polar o-phase (Pca21) Hf₀.₅Zr₀.₅O₂ (100) film with 6 layers of metal ions and vacuum on both sides, polar axis c, Hf and Zr in alternate planes, with 2 NH3 taken up on each face per 26 Å² cell; r²SCAN+rVV10 (remark: not checked against measurements; sensitive to the arrangement of H; the k-mesh can miss a band edge); ionization energy at the positive polar face: 4.18 eV
monoclinic ZrO2 in P21/c, Nb on Zr's site next to a vacancy of O, charge -2, spin 1/2, on the O site with 4 Zr at a mean 2.21 Å, about C1 symmetry, nucleus: O with 2 Zr at 1.99 to 2.08 Å and 1 Nb at 2.32 Å, 2.32 Å from the atom with the most spin; DD-PBE0 on HSE06 geometries; isotropic ¹⁷O HFCC: -9.68 MHz; uniaxial hyperfine constant b of the oxygen-17 nucleus (A∥ = a + 2b): -1.18 MHz; eQV_zz/h at the ¹⁷O nucleus: -0.69 MHz; local spin population from Voronoi analysis: 0.015 electrons
β-Si3N4(0001) with 6.0 NH2 and 6.0 NH per nm², reaction N-SiHCl2* + NH2 → N-SiCl2* + NH3 (hydrogen abstraction by a radical; following N-H* + SiHCl3 → N-SiHCl2* + HCl; the grafted Si is bonded to one NH of the surface), 1.50 nm² cell; HSE06-D3(BJ)//r²SCAN+rVV10 (remark: not checked against measurements); barrier height ΔE‡ referenced to the adsorbed reactant state: 0.10 eV; energy of the transition state with respect to the infinitely separated reactants: -0.13 eV; back-reaction barrier from the surface-bound products: 1.04 eV; overall Ea (max. rise from any state to a later state, incl. desorption): 0.25 eV
Zn-doped InSb (F-43m, 2.3×10²⁰ cm⁻³, 1.56% of In sites substituted), periodic array of neutral dopants, at the undoped r2SCAN+rVV10 lattice, no spin-orbit coupling; LAK on r²SCAN geometries (remark: not checked against measurements); calculated host Eg without dopants: 0.350 eV
HfO2 in Pca21, C on O's site next to Ta on Hf's site, charge 0, spin 1/2, on the O site with 3 Hf at a mean 2.10 Å, about C1 symmetry, nucleus: O with 3 Hf at 2.14 to 2.24 Å and 1 Ta at 2.21 Å, 2.74 Å from the atom with the most spin; HSE06 hybrid DFT (remark: this charge is never the stable one; the electron may be partly the host's own); isotropic ¹⁷O HFCC: -21.2 MHz; uniaxial hyperfine constant b of the oxygen-17 nucleus (A∥ = a + 2b): -6.04 MHz; eQV_zz/h at the ¹⁷O nucleus: -2.21 MHz; η_EFG: 0.25; local spin population from Voronoi analysis: 0.043 electrons; atomic s spin population ρs (PAW sphere): 0.003 electrons
GaAs(110) (clean surface), O atom (bonded to O, and to 2 Ga of the surface) of intact adsorbed O2, coverage 0.74 per nm²; r²SCAN on r²SCAN+rVV10 geometries (remark: a bond of the surface opens; less sure, as electrons probably drifted into a level that the hole pulls down); Bader charge of O with the core hole (hole charge included): -0.52 e; ΔN_Bader of the adsorbate (core-hole state minus ground state, overestimates charge transfer): 0.68
cubic O₃Y₂ in Ia3̄, No. 206, defect pair of a hydrogen interstitial and silicon at the yttrium position, charge +2, C1 symmetry; r2SCAN meta-GGA; H–O bond length at the defect: 0.987 Å; H...O separation between the hydrogen of the defect and the closest acceptor it points towards: 1.76 Å; average Si–O bond length over 4 bonds to the defect Si: 1.685 Å; total spin moment m_spin: 0 Bohr magnetons
3C-CSi, defect pair of boron at the carbon position and boron at the carbon position, 3C polytype, charge +1, spin 1/2, about Cs symmetry, nucleus: C with 4 Si at 1.84 to 1.91 Å, 3.14 Å from the atom with the most spin; DD-PBE0 on HSE06 geometries (remark: probably depends on the cell's size); A_iso(¹³C): 3.52 MHz; ¹³C anisotropic hyperfine parameter b (A∥ = a + 2b): 4.41 MHz; local spin population from Voronoi analysis: 0.036 electrons